{"formula": "orthorhombic Ti4Mo5", "sg": "Fmmm", "xc": "r²SCAN", "formation energy [eV/atom]": -0.08}
{"formula": "tetragonal La2AgCu", "sg": "P4/mmm", "xc": "HSE", "remark": "doubtful: it includes the strain energy of another functional's geometry", "formation energy [eV/atom]": -0.21}
{"formula": "tetragonal Pd5Ag4", "sg": "I4/mmm", "xc": "PET-MAD-S 1.6 (machine-learned potential)", "formation energy [eV/atom]": -0.02}
{"formula": "SrPdMnGe2", "sg": "I-4m2", "xc": "rev-vdW-DF2", "remark": "doubtful: it includes the strain energy of another functional's geometry", "formation energy [eV/atom]": -0.51}